formula, symmetry, system, functional, remark, result
AgCuW, -, "(100)-oriented film, about 11 Å thick, with Au for the outermost Ag", BEEF-vdW, -, electron work function 4.78 eV
In6AsSb5, Amm2, "neutral In-on-Sb antisite (next to 6 In and 2 Sb), 24-atom cell", PBEsol, -, average outward relaxation of the first-neighbor shell around the defect -0.014 angstrom; maximum host-atom displacement Δr_max 0.259 angstrom
Ba5Ga5Sn, P-6m2, "Al at the Sn position, 1 in 4", HSE06, -, DOS within ~0.4 eV of EF 0.358 states/eV per atom
PtTa5, C2/m, -, SG4, -, computed energy gap 0.00 eV
AgB2CuF10, P4, -, r2SCAN, -, mass density 3.874 g/cc; average nearest-neighbor distance 1.562 angstrom; unit cell dimension a 6.486 angstrom; lattice constant c 3.902 angstrom; average bond length from Ag to its 2 closest atoms 1.951 angstrom; average bond length from Cu to its 2 closest atoms 1.951 angstrom
La4Sc, I4/mmm, "(101) surface, 3.6 Å film", r2SCAN, -, DOS within ~0.2 eV of EF 3.026 states/eV per atom
Na2TiO3, -, "(001) film, about 8 Å thick, with K for the outermost Na", HSE06, -, valence band maximum below the vacuum level 5.05 eV
Pd5Se2, C2/c, "(001) surface, 13.6 Å film", r²SCAN+SOC, -, electron work function 4.98 eV
InSbSe3, -, "Pb substituting for In in a sheet, 1 in 4", TPSS, -, computed largest energy gap near the Fermi level 0.373 eV; computed HOMO-LUMO gap 0.000 eV
(1 1 0)-oriented NbTaTi3 surface, C2/m, 6.4 Å film, HISS, doubtful: it includes the strain energy of another functional's geometry, E_surf 2.38 J/m²
CaIn6Pd6, C2/m, "neutral Pd vacancy (site 1 of 2), 26-atom cell", HSE06, -, DOS within ~0.4 eV of EF 0.371 states/eV per atom
NiPt8, I4/mmm, -, MEAM (force field), -, minimum optical phonon frequency ω_min at the Γ point (imaginary modes negative) 101.6 cm^-1
Ti3WAl2C2, P3m1, "(11-20) surface, 4.5 Å film", HSE06, doubtful: it includes the strain energy of another functional's geometry, E_surf 2.75 J/m²
purple gold (AuAl2), -, "Sn at the Au position, 1 in 16", PET-OMat-S (machine-learned potential), -, substitution energy 1.82 eV
Ga4Nb2Ti, I4/mmm, -, PBEsol, without LO-TO splitting, highest-frequency Γ mode without LO–TO splitting 324 cm^-1
(1 1 0)-oriented NbSiTa surface, Fmmm, 4.4 Å film, PBEsol+DMFT, -, max. long-lived d moment (PM state) 0.098 μB; instantaneous d-shell moment (maximum over sites) 1.718 μB; quasiparticle mass enhancement 1/Z 1.044
(0 1 0)-oriented CLaO surface, C2/m, 5.9 Å film, LDA, -, computed energy gap 2.70 eV
Ca2Ga3InRh4, P-4m2, "neutral antisite Rh on the Ga sublattice (5-fold site), 30-atom cell, from the pure elements", PET-OMAD-S (machine-learned potential), -, formation energy E_f 2.46 eV
GaPd2Sc2, Immm, "neutral Pd vacancy, 30-atom cell", PBEsol, -, DOS within ~0.4 eV of EF 0.745 states/eV per atom
HfPt6Sc, P4/mmm, "neutral antisite Hf on the Sc sublattice, 32-atom cell", r2SCAN, -, DOS within ~0.4 eV of EF 0.379 states/eV per atom
A15 AuTa3, Pm-3n, "Cr at the Au position, 1 in 8", PET-OMat-S (machine-learned potential), -, substitution energy 0.04 eV
AlAs3GaIn3Sb2, Cm, -, r2SCAN, -, heat of formation -0.32 eV atom⁻¹
Ag2Br4LiRb, I222, "neutral antisite Ag on the Rb sublattice, 32-atom cell, from the pure elements", MS0, doubtful: it includes the strain energy of another functional's geometry, formation energy E_f 4.16 eV
B4Ir3Rh3Sc2, P2/m, -, HSE06, -, DOS within ~0.4 eV of EF 0.240 states/eV per atom
CoPd2Ti3, P4/mmm, -, PBEsol, -, heat of formation -0.50 eV atom⁻¹
Sn2Ge5Si, Cm, "neutral Si vacancy, 32-atom cell", r2SCAN, -, DOS within ~0.4 eV of EF 0.177 states/eV per atom
TiNb2Si6, C222, "In substituting for Si (next to 4 Nb, 9 Si and 1 Ti), 1 in 24", r²SCAN+D3(BJ)-ATM, -, DOS within ~0.4 eV of EF 0.274 states/eV per atom
W2Mo2SSe7, P3m1, "neutral Mo vacancy (next to 6 Se), 36-atom cell", rev-vdW-DF2, "doubtful: the moment doesn't fit the electron count, so bands are partly filled on this k-mesh", total spin magnetic moment of the cell 0.750 μB; max. atomic spin moment ms 0.121 μB
MgGeP2, I-42d, "W substituting for Mg, 12.5% W", revPBE0, -, computed HOMO-LUMO gap 1.486 eV
Cu4Ga4Y3, Immm, -, PET-MAD-S 1.6 (machine-learned potential), -, mean atomic volume 17.8 Å^3/atom
AgTi2, I4/mmm, "Na at the Ti position, 1 in 18", r2SCAN, -, substitution energy 2.24 eV
HfS6SnTi, Cm, "nanosheet, 2 layers", r²SCAN+D3(BJ), -, average nearest-neighbor distance 2.469 angstrom; vertical distance between the top and bottom atoms 8.903 angstrom; average layer spacing d_avg 5.888 angstrom